Simulation summary

Compound & System & Functional & Remark & Core-level O 1s binding energy (from the vacuum level of the adsorbate-free surface, calibrated to one measured line) [eV] & Core-level O 1s binding-energy shift (relative to the substrate's own line) [eV] \\
\hline
non-crystalline SiO$_2$ carrying 4.1 OH per nm² of surface & surface O atom (bonded to Si, and to Mg of the adsorbate; accepting an H bond from O; 0.2 Å below the adsorbate-free surface's top heavy atom) beside the adsorbed product of the step O-H* + O-Mg(C5H5)* → (O)2Mg* + CpH (earlier: MgCp2 binds at O-H and loses Cp as CpH), surface concentration Γ = 0.69 nm⁻² & PBEsol ΔSCF on r²SCAN+rVV10 geometries & its lab check passed, but had no case like this; one small patch, and a learned potential made the glass; the surface is metastable, as it has a lower form; the product may have lower forms & 536.70 & -1.46 \\